Simulation summary

| Crystal | Space group | Functional | Total magnetic moment per atom [Bohr magnetons per atom] |
|---|---|---|---|
| mercuric sulfate | Pmn21 | r2SCAN+rVV10 | 0.00 |